Computed values

Ni on amorphous ZrO2 by r2SCAN meta-GGA (remark: a learned potential made the glass) -> work function of the metal surface exposed by separating the interface 4.38 eV, work of adhesion W_ad for rigid separation 1.94 J m-2
TaSi3 on amorphous HfO2 by r2SCAN meta-GGA (remark: a learned potential made the glass) -> work function of the metal surface exposed by separating the interface 4.57 eV, work of adhesion W_ad for rigid separation 1.81 J m-2
a-ZrO2 covered by Pt3Be by r2SCAN meta-GGA (remark: a learned potential made the glass) -> work function of the metal surface exposed by separating the interface 4.99 eV, work of adhesion W_ad for rigid separation 2.05 J m-2
a-Al2O3 covered by Os3Hf by r2SCAN meta-GGA (remark: a learned potential made the glass) -> work function of the metal surface exposed by separating the interface 3.82 eV, work of adhesion W_ad for rigid separation 2.62 J m-2